Fe2Co in P-3m1, -1.2% biaxial strain in the (0001) plane; TM; density of electronic states g(E) within roughly 0.2 eV on either side of the Fermi level 0.536 states/eV per atom; mean carrier speed at the Fermi energy 4.739 10⁵ m/s; near-E_F spin polarization -38.53 %; max. atomic spin moment m_s 2.514 μB